Mg₂ZnSe₆ (No. 14) by r2SCAN+rVV10 → mass density 4.96 g cm⁻³, energy relative to the most stable decomposition products 57 meV per atom, atomisation energy per atom 3.19 eV atom⁻¹
Sc2IrAl (Fm-3m), spin-orbit: if heavy by the bands' velocities (r2SCAN, with PBEsol's spin-orbit correction) → unscreened plasma frequency ωp from the r²SCAN functional 2.50 eV
SbTe₄ (No. 11) by rev-vdW-DF2 → mass density 6.48 g cm⁻³, energy relative to the most stable decomposition products 32 meV per atom, density of states at the Fermi energy 0.36 per eV per atom
HgIn₂Te₄ (No. 19) by DD-r2SCANH with spin-orbit coupling → theoretical band gap Eg 1.1 eV [experiment: HgIn2Te4 (phase not stated): band gap = 0.86 eV (298 K, defect chalcopyrite structure uncertain)]
GaS (No. 12) by HSE06+D3 → formation energy per atom -0.7 eV atom⁻¹ [experiment: GaS (P63/mmc): formation enthalpy = -46.4 kcal/mol (298 K, combustion calorimetry)]
InAlO₃ (No. 194) by HSE06 hybrid DFT → theoretical band gap Eg 4.1 eV
AlGeTaO₆ (No. 102), (101) surface by r2SCAN meta-GGA → γ_surf 1.2 J m-2
Zr₂NbTe₇ (No. 139), carriers: electrons by HSE06 hybrid DFT → minimum vertical separation between the two lowest conduction bands near the CBM (HSE06, up to 5 eV) 0.64 eV, HSE06 limited electron DOS mass 0.39 m0